DFT results

Y2B3C in Pmm2 by r²SCAN → d_NN(B–C) 1.76 angstrom, B–B nearest-neighbor distance 1.83 angstrom, d_NN(Y–B) 2.65 angstrom
Tl3Tb2HoS6 in C2/m by r²SCAN+rVV10 → d_NN(Ho–S) 2.73 angstrom, d_NN(Tb–S) 2.75 angstrom, d_NN(Tl–S) 3.20 angstrom